DFT results

Task: estimate the LDA result for PtCu2Al in P4/mmm.
Answer: elastic Debye temperature 355.2 K

Q: What does HSE06 give for Sr3Hf3Sb2P4 in P-1?
A: The elastic Debye temperature is 300.7 K.

Q: What does SevenNet-l3i5 (machine-learned potential) give for orthorhombic CsK2Br3 in Immm?
A: The elastic Debye temperature is 120.8 K.

Task: estimate the PBEsol result for orthorhombic In4AlPAs4 in Imm2.
Answer: elastic Debye temperature 267.0 K

Task: estimate the LDA result for rhombohedral cesium dichlorobromide in R-3m.
Answer: elastic Debye temperature 172.1 K

Q: What does PBEsol give for rhombohedral CaAuZn2 in R3m?
A: The elastic Debye temperature is 217.6 K.

Q: What does PBEsol give for Mg2BiSbO6 in R-3?
A: The elastic Debye temperature is 502.5 K.

Task: estimate the HISS result for rhombohedral Cd2Zn3SSe4 in R3m.
Answer: elastic Debye temperature 252.3 K

Q: What does PBEsol give for rhombohedral BaLaScHfO6 in R3?
A: The elastic Debye temperature is 361.5 K.

Q: What does r2SCAN give for tetragonal W3Ti in P4/mmm?
A: The elastic Debye temperature is 285.7 K.

Q: What does PBEsol give for monoclinic GeZr2O6 in Cm?
A: The elastic Debye temperature is 436.9 K.

Q: What does PBEsol give for C11b Ti2Pd?
A: The elastic Debye temperature is 411.2 K.